Simulation summary

Crystal; Space group; System; Functional; Calculated minimum direct energy gap [eV]
aluminum oxyfluoride (AlOF); No. 139; -; HSE06; 8.33
GaBaON; No. 4; spin-paired calculation; r2SCAN; 2.52
Li2CsCl3; No. 71; -; HSE06; 6.74
calcite-type aluminum orthoborate; No. 167; -; HSE06; 8.05